DFT results

[PET-OMAD-S (machine-learned potential)] copper silver bromide (CuAgBr2) (P4/mmm, #123) (remark: doubtful: the cell and its end members may not have kept one structure): energy of mixing from AgBr and CuBr in the Fm-3m structure = 45.10 meV/atom